## Y4SnN3 in P63/mmc, (0001) surface
r2SCAN meta-GGA results
remark: on the Y side of (0001), next to Y
energy of H2's fragments side by side in r2SCAN: -2.49 eV

## HfCuSiAs in P4/nmm, (112) surface
r2SCAN meta-GGA results
remark: on (112), next to Hf and Si
energy of H2's fragments side by side in r2SCAN: -0.90 eV

## (0001) BiPb4 surface in #166
r2SCAN meta-GGA results
remark: on the second side of (0001), nearest to Pb
energy of H2's fragments side by side in r2SCAN: 1.29 eV

## (1 1 1) CRh3Y surface in #221
r2SCAN meta-GGA results
remark: on (111), next to Rh and Y
energy of H2's fragments side by side in r2SCAN: -2.07 eV

## (0 0 1) SnTeTm2 surface in #141
r2SCAN meta-GGA results
remark: on (001), next to Sn and Tm
energy of H2's fragments side by side in r2SCAN: 0.56 eV

## (0001) DyNd3 surface in #194
r2SCAN meta-GGA results
remark: on (0001), next to Dy and Nd
energy of H2's fragments side by side in r2SCAN: -1.91 eV

## Ti4GeN2 in Cmcm, (130) surface
r2SCAN meta-GGA results
remark: on (130), next to Ge and Ti
energy of H2's fragments side by side in r2SCAN: -1.24 eV

## Y5Ge3 in P63/mcm, (0001) surface
r2SCAN meta-GGA results
remark: on (0001), next to Y
energy of H2's fragments side by side in r2SCAN: -2.32 eV

## (0 4 1) CdMg2Pd4Tl surface in #55
r2SCAN meta-GGA results
remark: on (041), next to Pd
energy of H2's fragments side by side in r2SCAN: -0.75 eV

## (1 0 0) HfSe4Ta surface in #12
r2SCAN meta-GGA results
remark: on (100), next to Hf and Ta
energy of H2's fragments side by side in r2SCAN: 1.62 eV

## (1 0 0) antiperovskite InMn3N surface in #221
r2SCAN meta-GGA results
remark: on the Mn2N side of (100), nearest to Mn
energy of H2's fragments side by side in r2SCAN: -0.29 eV

## (0 1 0) Co2InY2 surface in #65
r2SCAN meta-GGA results
remark: on the Y side of (010), next to Co and Y
energy of H2's fragments side by side in r2SCAN: -1.71 eV